Calculated properties

Al7 B1 N8 in Cm, monoclinic, Au_B, an ordered alloy
functional: DFT-r2SCAN
shortest Au–N separation, defect charge +2: 2.08 Å
displacement of Au from the lattice site in charge state +2: 0.23 Å
shortest Au–N separation, defect charge -1: 2.18 Å
displacement of Au from the lattice site in charge state -1: 0.16 Å
shortest Au–N separation, defect charge -2: 2.24 Å
displacement of Au from the lattice site in charge state -2: 0.17 Å